DFT results

LDA predicts that Cd5Hg3O8 (space group P1) has a conduction-band effective mass of 2.73 m₀. GGA-PBEsol predicts that AgSnInSe3 (space group Cmcm) has a conduction-band effective mass of 0.20 m₀. r²SCAN gives Ga3Al2B3P8 (space group P222) a conduction-band effective mass of 0.38 m₀. LDA predicts that a sheet of GaAlSeS (space group P3m1) (2 layers) has a conduction-band effective mass of 0.54 m₀. r²SCAN predicts that BeSiSb2 (space group I-42d) has a conduction-band effective mass of 0.31 m₀. LDA gives PdTl2Cl6 (space group Fm-3m) a conduction-band effective mass of 0.66 m₀. GGA-PBEsol gives Sr2LaSc3Sn2O12 (space group R3) a conduction-band effective mass of 0.70 m₀. r²SCAN predicts that Cd5S3Te2 (space group Imm2) has a conduction-band effective mass of 0.11 m₀. r2SCAN+D4 predicts that an atomically thin sheet of In2S2Se (space group R-3m) (2 layers) (remark: doubtful: the cells may differ in a second way, such as a distortion that only some of them made, so their differences needn't come from the stated change) has a conduction-band effective mass of 0.28 m₀. GGA-PBEsol gives Cs3RbPb4Br12 (space group Im-3m) a conduction-band effective mass of 0.19 m₀. HSE12s gives Mo2S3Te (space group C2/m) (remark: doubtful) a conduction-band effective mass of 0.76 m₀. GGA-PBEsol predicts that RbPtO6I (space group P312) (remark: doubtful) has a conduction-band effective mass of 1.18 m₀.